Calculated properties

Calculations on a Ge–vacancy defect pair (Ge_Si–V_Si) in silicon-I (charge +1, spin 1/2, about Cs symmetry, nucleus: Si with 4 Si at 2.35 to 2.36 Å, 3.84 Å from the atom with the most spin, mean of 2 alike) with PBEsol on HSE06 geometries (remark: sensitive to the k-mesh; the isotropic part lacks core polarization) yield an isotropic ²⁹Si hyperfine coupling a of -23.7 MHz and an axial ²⁹Si hyperfine coupling b (A∥ = a + 2b) of -3.94 MHz.

Calculations on MeOH adsorbed on amorphous InGaZnO4 with 6.9 OH per nm² (coverage 0.86 per nm², intact) with r²SCAN+rVV10 (remark: not checked against measurements; one small patch, and a learned potential made the glass; the surface is metastable, as it has a lower form; at best metastable, as a reacted form is lower in r2SCAN+rVV10) yield an adsorption energy (negative if bound) of -1.03 eV.

Calculations on the reaction O-H* + Si(nBu)(OH)3 → O-Si(nBu)(OH)2* + H2O (Si(nBu)(OH)3 = butyltrihydroxysilane) on a-SiO₂ (4.1 OH/nm²) (1.45 nm² cell) with r²SCAN+rVV10 (remark: one patch of a glass that a learned potential made; the slab has a lower form) yield a H-O distance at the transition state (a bond that the reaction forms) of 1.10 Å, a Si-O distance at the transition state (a bond that the reaction forms) of 2.14 Å, a O-H distance at the transition state (a bond that the reaction breaks) of 1.33 Å, a Si-O distance at the transition state (a bond that the reaction breaks) of 1.76 Å and a lower bound on the transition state's imaginary frequency of 522 cm-1.

With optB88-vdW//rev-vdW-DF2, we obtain for CH₃N adsorbed on the Al/Sc termination of Al₃Sc(111) (remark: the same calculation in rev-vdW-DF2 missed its lab check) a formation energy (against CH4(g), NH3(g) and H2(g)) of -0.43 eV.

Calculations on Mo substituting for Ta in amorphous TaC (mean over sites) with PBEsol on r²SCAN geometries (remark: not checked against measurements; a learned potential made the glass; sites were chosen for an easy hop of the host's atom) yield a binding energy to a neighbouring Ta vacancy (positive if they attract) of -0.16 eV, a barrier to hop into a neighbouring Ta vacancy of 1.50 eV and an activation energy of the vacancy hop relative to Ta's own (barrier difference less binding) of 0.17 eV.

Calculations on the gas-phase reaction Nb(O)Me3 → Nb(O)Me2 + Me with a collision-limit estimate on CCSD(T)//PBE0-D3(BJ) (remark: not checked against measurements; a structure keeps a stray imaginary mode) yield a log10 of an upper bound on the high-pressure rate constant in s⁻¹ (200 °C) of -15.5, a log10 of an upper bound on the high-pressure rate constant in s⁻¹ (300 °C) of -9.7 and a log10 of an upper bound on the high-pressure rate constant in s⁻¹ (400 °C) of -5.5.

With scalar-relativistic CCSD(T), we obtain for an isolated neutral He–V atom pair (lowest electronic state found, relative to the separate atoms) (remark: not checked against measurements) an interaction energy (0.3 Å apart) of 489.4 eV, an interaction energy (0.35 Å apart) of 336.7 eV, an interaction energy (0.4 Å apart) of 237.7 eV, an interaction energy (0.45 Å apart) of 172.3 eV, an interaction energy (0.5 Å apart) of 127.9 eV and an interaction energy (0.6 Å apart) of 75.45 eV.

Calculations on a Ga atom (bonded to 4 O; 3.02 Å from the defect) at an O vacancy (charge 0; the missing O was bonded to 1 In, 1 Ga and 2 Zn; nearest metals In at 1.4 Å, Zn at 1.8 Å, Zn at 2.6 Å, Ga at 3.0 Å and Ga at 3.6 Å) in amorphous oxide with a metal composition of In:Ga:Zn = 3:1:2 with LAK on r²SCAN geometries (remark: such values missed their lab check; a learned potential made the glass) yield a quadrupole coupling C_Q of ⁷¹Ga of -17.8 MHz.

With r²SCAN+rVV10//rev-vdW-DF2, we obtain for the reaction CH2CHO* → CHCHO* + H* on Mo(321) (remark: the same calculation in rev-vdW-DF2 missed its lab check) an activation barrier from the adsorbed reactant of 0.52 eV.

Calculations on a Zn atom (bonded to 5 O at 1.90 to 2.19 Å) in amorphous In-Ga-Zn oxide (In:Ga:Zn = 1:3:6) (defect-free, quenched sample 3) with HSE06 on r²SCAN geometries (remark: such values missed their lab check; a learned potential made the glass) yield a quadrupole coupling C_Q of ⁶⁷Zn of 26.0 MHz.

With optB88-vdW//rev-vdW-DF2, we obtain for the reaction Ti(CH3CH(CH3)O)4(NH3)* → Ti(CH3CH(CH3)O)4(NH2)* + H* on N/Ti-terminated TiN(100) (remark: the same calculation in rev-vdW-DF2 missed its lab check; the barrier may be too low, as DFT didn't follow the whole path) an activation barrier from the adsorbed reactant of 2.40 eV.

With transition-state theory on optB88-vdW//r²SCAN+rVV10, we obtain for the reaction Mo(CO)6 → Mo(CO)5* + CO at a full inhibitor layer of isopropanol (bound by iPrOH + OH* → C3H7O* + H2O; 3.6 per nm²), less one molecule per cell, on amorphous Al2O3 with 7.2 OH per nm² (1.11 nm² cell, gas at 10 Pa) (remark: not checked against measurements; one patch of a glass that a learned potential made; the slab has a lower form; with estimated vibrations) a log10 of the net rate per site in s⁻¹, ignoring competing reactions (150 °C) of -10.3, a log10 of the net rate per site in s⁻¹, ignoring competing reactions (250 °C) of -8.3 and a log10 of the net rate per site in s⁻¹, ignoring competing reactions (350 °C) of -7.0.